First-principles data

With r2SCAN, we obtain for Au2Ag7Ga2 (space group C2/m) a DOS near E_F (about ±0.4 eV) of 0.261 states/eV per atom.
With r²SCAN+rVV10, we obtain for the (11-20) surface of Co2PdNi4 (space group R-3m) (3.8 Å film) (remark: doubtful: it includes the strain energy of another functional's geometry) an E_surf of 2.48 J m⁻².